Computed values

crystal	functional	remark	N-O bond length within the adsorbate [Å]
Co(CO)2(NO)/Co(0001) adsorption system	rev-vdW-DF2	a ligand is bound by another atom than usual; some starts fell apart, so it may be short-lived	1.28